Simulation summary

Compound & Space group & Theory & Conduction-band effective mass [m0] \\
\hline
Al2Cd2Se6Zn & P1, triclinic & PBEsol & 0.14 \\
PtS6SnZr & Cm, monoclinic & LDA & 0.97 \\